Computed values

Formula & Space group & Functional & Calculated electronic band gap [eV] \\
\hline
H2TeNF5 & P21, #4 & GW (G₀W₀@PBE) & 6.6 \\